LDA gives a zinc substitutional on molybdenum (site 1 of 2) in MoN in P31c, trigonal (1 of 24 replaced) (remark: doubtful: it includes the strain energy of another functional's geometry) a substitution energy of 2.02 eV.
PBEsol predicts that an iridium substitutional on cobalt in V$_{6}$RhCo in Pm$\bar{3}$, cubic (1 of 4 replaced) has a substitution energy of -1.13 eV.
r2SCAN gives a bromine substitutional on tellurium in Cs$_{2}$TeI$_{4}$ in I4/mmm, tetragonal (1 of 4 replaced) (remark: doubtful) a substitution energy of 1.41 eV.
PBEsol predicts that a chlorine substitutional on phosphorus in CaCu$_{2}$P$_{2}$ in I4/mmm, tetragonal (1 of 18 replaced) has a substitution energy of 0.19 eV.
BLYP gives a tellurium substitutional on iodine in Li$_{3}$ClI$_{2}$ in Imm2, orthorhombic (1 of 10 replaced) (remark: doubtful: it includes the strain energy of another functional's geometry) a substitution energy of 2.12 eV.
PBEsol gives a niobium substitutional on molybdenum (site 3 of 4) in TaMo$_{3}$ in P$\bar{1}$, triclinic (1 of 24 replaced) a substitution energy of 0.05 eV.
r2SCAN predicts that an indium substitutional on antimony in SrAgCu$_{2}$Sb$_{2}$ in P$\bar{3}$m1, trigonal (1 of 8 replaced) has a substitution energy of 0.54 eV.
r2SCAN gives an aluminum substitutional on indium in SrLa$_{2}$InN in P2/m, monoclinic (1 of 6 replaced) a substitution energy of 0.87 eV.